DFT results

crystal, space group, system, method, result, experimental value
Au2C3I, "R-3m, #166", same cell size and shape as Au2O3I, PBEsol, mean distance to the nearest neighbour 2.145 Å; mean distance from the C site to its 3 nearest neighbours 2.112 Å, -
4H-SiC, P63mc, "+2% biaxial strain in the (11-20) plane, other dimensions held", PBE, calculated smallest direct gap 3.185 eV, "unstrained SiC (3C, F-43m): smallest direct gap = 6.0 eV (298 K)"
Ni2Co4Mo6B, "Fd-3m, #227", -, PBE, volume 12 Å³ per atom, -
ordered W0.25Mo0.75Te2, "Pm, #6", -, LDA (VWN), calculated band gap 0.0 eV, -